We ran r²SCAN+D3(BJ) on ScClBr2 in C2/m (remark: doubtful) and found that its CBM effective mass is 1.64 m₀.

When tetragonal NbPt4 in I4/m is calculated with DFT-HSE06, the mean atomic volume is 15.4 Å³/atom.

In the lab, K3Sb (P63/mmc) shows a band gap of 1.1 eV (α). We ran BEEF-vdW on K3Sb in P63/mmc and found that its calculated minimum direct band gap is 0.332 eV.

We ran optPBE-vdW on orthorhombic Zr4NiCu in Cmmm and found that its mean atomic volume is 19.2 Å³/atom.